Computed values

[MACE-MPA-0 (machine-learned potential)] WMg6O8 (Fm-3m, #225): lowest ω_opt(Γ) (< 0 if imaginary) = 128.7 cm⁻¹
[MACE-MPA-0+D3(BJ) (machine-learned potential)] Ti2MgSrN4 (P4mm, #99): lowest ω_opt(Γ) (< 0 if imaginary) = -215.3 cm⁻¹
[GGA-PBEsol] ordered Ga0.5Al0.5As (P-4m2, #115): lowest ω_opt(Γ) (< 0 if imaginary) = 69.13 cm⁻¹
[MACE-MPA-0 (machine-learned potential)] YCuCoGe2 (I-4m2): lowest ω_opt(Γ) (< 0 if imaginary) = 81.11 cm⁻¹